Calculated properties

* chlorine at the Σ19 (116)[1-10] symmetric tilt boundary of body-centered cubic Mo, area per solute atom of 0.61 nm²: RPBE (remark: the same calculation in r2SCAN missed its lab check) segregation energy from a substitutional site in bulk Mo (negative if bound) (most stable site) -2.79 eV
* Si segregated to the coincidence interface between Mo(001) and TiN(001), minimum-energy interstitial site, 1 solute atom/0.79 nm², supercell matching 8:9 surface cells, rotation θ = 45°, ε(TiN) = -0.7%, -0.7%: r²SCAN (remark: not checked against measurements; an idealized interface, with no sites tried inside the TiN) segregation energy from a substitutional site in bulk Mo (negative if bound) -0.18 eV